With CHGNet 0.3.0 (machine-learned potential), we obtain for GdVO₄ (P2/c) (constrained to the GdTaO₄ lattice) a lowest optical phonon at the zone centre (negative if imaginary) of 63.26 cm⁻¹.
Calculations on InGa₃AlSb₅ (R3m) ((0001)-plane biaxial strain: -2%) with GAM yield an energy relative to the unstrained cell of 8.086 meV/atom and a mean in-plane stress, positive in tension of -1.937 GPa.
With rVV10, we obtain for Zr₃S₂Se₄ (R3) a bulk modulus of 36 GPa.
With LDA, we obtain for LiSr₂NSe (P4/mmm) an energy of formation of -1.47 eV/atom.
Calculations on Ni₂Se (Cmcm) with r²SCAN+rVV10 yield a lattice constant a of 3.525 Å, a lattice constant b of 14.48 Å, a lattice constant c of 3.581 Å, a density of 7.134 g/cm³ and a mean distance to the nearest neighbour of 2.289 Å.
Calculations on Ge₅SiN₈ (F4̄3m) ((111)-plane biaxial strain: -0.75%) with PET-OMat-S (machine-learned potential) yield a mean lattice thermal conductivity at 300 K of 39.27 W/(m K), a lattice thermal conductivity across the c axis at 300 K of 38.72 W/(m K), a lattice thermal conductivity along the c axis at 300 K of 40.37 W/(m K) and a mean lattice thermal conductivity at 300 K with a single isotope of each element of 41.59 W/(m K).
Calculations on BaMgPt₂In (I4̄m2) (constrained to the BaMgPt₂Al lattice) with r²SCAN yield a mean distance to the nearest neighbour of 2.799 Å and a mean distance from the In site to its 4 nearest neighbours of 2.682 Å.
With GGA-PBEsol, we obtain for Ti₅Si (R32) a computed band gap of 0.00 eV.